First-principles data

monoclinic Cs3RbRhO4 (Cm); r2SCAN meta-GGA; cell volume per atom: 24 Å³ per atom